Calculated properties

According to r2SCAN, O_As-Si_As in zinc-blende GaAs (F-43m) (net charge 0 e) (remark: such values missed their lab check; one k-point can split like atoms by about 0.3 eV) has a mean initial-state As 3d binding energy shift of 2 atoms at 4.3 Å from the defect centre, relative to the pristine crystal of 0.08 eV, an As 3d BE(defective) − BE(pristine), initial state only, 2-atom mean for the lower-valued of 2 kinds of site at 5.1 Å from the defect centre of 0.01 eV, an arsenic 3d initial-state chemical shift in binding energy, referenced to the perfect lattice and averaged over the 2 atoms in the higher-valued of 2 distinct sets lying 5.1 Å from the centre of the defect of 0.11 eV and a defect-induced change in the 3d binding energy of one arsenic atom 5.8 Å from the center of the defect (initial-state model, relative to the perfect crystal) of 0.04 eV.
At the r2SCAN level, C_As-C_As in CuAu-I ordered In0.5Ga0.5As (alternating In and Ga (001) planes (real alloy largely random), charge state +2) (remark: such values missed their lab check; one k-point can split like atoms by about 0.3 eV) shows a defect-induced change in the 3d binding energy of one arsenic atom 5.1 Å from the center of the defect (initial-state model, relative to the perfect crystal) of 0.23 eV and a defect-induced change in the 3d binding energy of one arsenic atom 5.4 Å from the center of the defect (initial-state model, relative to the perfect crystal) of 0.28 eV.